According to r²SCAN, an N vacancy with 2 H atoms added near the interface between Si<sub>3</sub>N<sub>4</sub> and the polar faces of GaN (5.1 Å into the amorphous Si3N4 from interface 1, the Ga face, (0001), of GaN against Si3N4) (remark: one site in one model; includes a wider rearrangement of the stack; its rebonding leaves an atom further out short of a bond; the passivant doesn't stay bonded at the defect; not checked against measurements) has a binding energy (positive if bound) relative to 2 separate atoms of interstitial H 1.8 Å into the amorphous Si3N4 (Fermi level at the VBM of GaN) of -3.66 eV.